First-principles data

compound & case & theory & remark & result \\
\hline
unpassivated a-Al2O3 slab without adsorbates & MoF6 adsorbed, surface cell area 1.11 nm² & transition-state theory on HSE06-D3(BJ)//r²SCAN+rVV10 & not checked against measurements; one patch of a glass that a learned potential made; the adsorbed molecule has a nearly broken bond & Arrhenius E_a for molecular desorption at 250 °C 2.40 eV; decadic logarithm of the molecular desorption rate constant in s⁻¹ at 150 °C -10.7; decadic logarithm of the molecular desorption rate constant in s⁻¹ at 250 °C -5.2; decadic logarithm of the molecular desorption rate constant in s⁻¹ at 350 °C -1.5; decadic logarithm of the molecular desorption rate constant in s⁻¹ at 450 °C 1.1 \\
non-crystalline In–Ga–Zn oxide with [In]:[Ga]:[Zn] = 3:1:1 & In atom (bonded to 6 O; 3.65 Å from the defect) at an O vacancy (charge 0; the missing O was bonded to 2 In, 1 Ga and 1 Zn; nearest metals In at 1.4 Å, Ga at 1.7 Å, Zn at 2.5 Å, In at 2.5 Å and In at 3.7 Å) & HSE06 on r²SCAN geometries & such values missed their lab check, which had only other elements; a learned potential made the glass & ¹¹⁵In quadrupole coupling C_Q (eQV_zz/h) 108 MHz \\